Calculated properties

| formula | system | method | remark | initial-state contribution to the O 1s binding energy shift from the average over O atoms in the defect-free film [eV] | initial-state chemical shift of the O 1s XPS binding energy from the same atom's defect-free value [eV] |
|---|---|---|---|---|---|
| amorphous InZnO_x (In/Zn = 2/1) | O atom (bonded to 3 In and 1 Zn; 3.42 Å from the defect) at an O vacancy (charge 0; the missing O was bonded to 4 In; nearest metals In at 1.4 Å, In at 2.0 Å, In at 2.4 Å, In at 2.8 Å and Zn at 3.7 Å) | r2SCAN | not checked against measurements; a learned potential made the glass; with the core hole its sign may differ | -0.37 | 0.00 |
| a-InGaZnO (In:Ga:Zn = 1:4:1) | O atom (bonded to 2 Ga and 2 Zn; 3.79 Å from the defect) at an O vacancy holding two H (charge +2; as one H on metal and a hydroxyl; the missing O was bonded to 3 Ga and 1 Zn; nearest metals Ga at 1.8 Å, Ga at 2.0 Å, Ga at 2.4 Å, Zn at 2.7 Å and Ga at 3.5 Å) | r2SCAN | not checked against measurements; a learned potential made the glass; without the cell's charged background, about 0.2 eV higher per unit of positive charge; with the core hole its sign may differ | 0.55 | 0.03 |
| a-InGaZnO (In:Ga:Zn = 3:2:1) | O atom (bonded to 2 In and 1 Zn; to 2 In and 2 Zn without the defect; 2.84 Å from the defect) at interstitial H (charge +1; as a hydroxyl; nearest metals Ga at 2.4 Å, Zn at 2.4 Å, Zn at 2.6 Å, In at 2.6 Å and In at 2.7 Å) | r2SCAN | not checked against measurements; a learned potential made the glass; without the cell's charged background, about 0.2 eV higher per unit of positive charge; with the core hole its sign may differ | -0.41 | -0.29 |
| amorphous InGaO_x (In/Ga = 2/1) | O atom (bonded to 3 In and 1 Ga; 3.56 Å from the defect) at an O vacancy (charge 0; the missing O was bonded to 4 In; nearest metals In at 1.8 Å, In at 2.1 Å, In at 2.3 Å, In at 2.7 Å and Ga at 3.7 Å) | r2SCAN | not checked against measurements; a learned potential made the glass; with the core hole its sign may differ | -0.11 | -0.22 |
| a-InGaZnO (In:Ga:Zn = 1:2:1) | O atom (bonded to 2 Ga and 1 Zn; 2.81 Å from the defect) at interstitial H (charge -1; as H on metal; nearest metals Zn at 1.6 Å, Ga at 1.9 Å, Ga at 3.0 Å, Ga at 3.1 Å and Ga at 3.2 Å) | r2SCAN | not checked against measurements; a learned potential made the glass; usually not the lowest form at this charge; without the cell's charged background, about 0.2 eV higher per unit of positive charge; with the core hole its sign may differ | 0.01 | -0.09 |
| amorphous Ga-Zn oxide (Ga:Zn = 2:1) | O atom (bonded to 3 Ga; 2.47 Å from the defect) at interstitial H (charge -1; as a hydroxyl; nearest metals Ga at 2.4 Å, Zn at 2.5 Å, Zn at 3.1 Å, Ga at 3.1 Å and Zn at 3.2 Å) | r2SCAN | not checked against measurements; a learned potential made the glass; it may ionize in a larger cell; metals trap two of the electrons; without the cell's charged background, about 0.2 eV higher per unit of positive charge; with the core hole its sign may differ | 0.17 | -0.38 |
| a-InGaZnO (In:Ga:Zn = 2:1:3) | O atom (bonded to 3 In and 1 Zn; 2.28 Å from the defect) at an O vacancy (charge +2; the missing O was bonded to 2 In and 2 Zn; nearest metals Zn at 1.8 Å, In at 2.6 Å, Zn at 2.6 Å, In at 2.7 Å and In at 3.4 Å) | r2SCAN | not checked against measurements; a learned potential made the glass; includes a lasting rearrangement of the glass; without the cell's charged background, about 0.2 eV higher per unit of positive charge; with the core hole its sign may differ | -0.27 | -0.08 |
| amorphous InGaZnO4 (cooled at 3 K/ps) | O atom (bonded to 2 Ga and 1 Zn; to 1 In and 2 Ga without the defect; 3.48 Å from the defect) at interstitial H (charge -1; as a hydroxyl; nearest metals Zn at 2.5 Å, In at 2.5 Å, Zn at 2.5 Å, In at 2.6 Å and Zn at 2.6 Å) | r2SCAN | not checked against measurements; a learned potential made the glass; it may ionize in a larger cell; metals trap two of the electrons, and in HSE06 such forms are almost never as stable as charge +1; includes a lasting rearrangement of the glass; without the cell's charged background, about 0.2 eV higher per unit of positive charge; with the core hole its sign may differ | -0.14 | -0.61 |
| amorphous GaZnO_x (Ga/Zn = 1/1) | O atom (bonded to 2 Ga and 1 Zn; 3.17 Å from the defect) at an O vacancy holding one H (charge +1; as H on metal; the missing O was bonded to 2 Ga and 1 Zn; nearest metals Ga at 1.8 Å, Zn at 2.0 Å, Ga at 3.1 Å, Ga at 3.5 Å and Zn at 3.6 Å) | r2SCAN | not checked against measurements; a learned potential made the glass; without the cell's charged background, about 0.2 eV higher per unit of positive charge; with the core hole its sign may differ | 0.48 | 0.25 |
| amorphous GaZnO_x (Ga/Zn = 1/5) | O atom (bonded to 4 Zn; 2.88 Å from the defect) at an O vacancy with one H 2.4 Å away (charge -1; as H on metal; the missing O was bonded to 4 Zn; the metals nearest to the vacant site are Zn at 1.6 Å, Zn at 1.6 Å, Zn at 1.8 Å, Zn at 2.3 Å and Zn at 3.2 Å) | r2SCAN | not checked against measurements; a learned potential made the glass; the structure isn't a minimum in HSE06; it may ionize in a larger cell; metals trap two of the electrons, and in HSE06 such forms are almost never as stable as charge +1; without the cell's charged background, about 0.2 eV higher per unit of positive charge; with the core hole its sign may differ | 0.08 | 0.01 |
| a-InGaZnO (In:Ga:Zn = 2:3:1) | O atom (bonded to 1 In, 2 Ga and 1 Zn; 2.51 Å from the defect) at an O vacancy holding one H (charge -1; as H on metal; the missing O was bonded to 2 In, 1 Ga and 1 Zn; nearest metals In at 1.7 Å, Zn at 2.2 Å, Ga at 2.3 Å, In at 3.1 Å and Ga at 3.4 Å) | r2SCAN | not checked against measurements; a learned potential made the glass; it may ionize in a larger cell; metals trap two of the electrons, and in HSE06 such forms are almost never as stable as charge +1; without the cell's charged background, about 0.2 eV higher per unit of positive charge; with the core hole its sign may differ | -0.28 | -0.29 |
| amorphous In-Ga oxide (In:Ga = 1:5) | O atom (bonded to 3 Ga; 3.98 Å from the defect) at interstitial H (charge -1; as a hydroxyl; nearest metals Ga at 2.2 Å, Ga at 2.3 Å, In at 2.7 Å, Ga at 3.3 Å and Ga at 3.6 Å) | r2SCAN | not checked against measurements; a learned potential made the glass; the structure isn't a minimum in HSE06; it may ionize in a larger cell; metals trap two of the electrons, and in HSE06 such forms are almost never as stable as charge +1; without the cell's charged background, about 0.2 eV higher per unit of positive charge; with the core hole its sign may differ | 0.22 | 0.05 |